Computed values

Calculations on a surface Al atom (bonded to 3 N, and to N of the adsorbate; 1.9 Å below the adsorbate-free surface's top heavy atom) beside intact adsorbed aniline on (0001)-oriented AlN with three-quarters of a monolayer of fluorine atoms, referenced to the topmost aluminum layer (surface coverage 1.00 nm⁻²) with r²SCAN ΔSCF on r²SCAN+rVV10 geometries (remark: its lab check passed, but had no case like this; the slab has an unscreened polarization field; a bond of the surface opens) yield a final-state component of the Al 2p3/2 CLS (referenced to the substrate line) of 0.11 eV.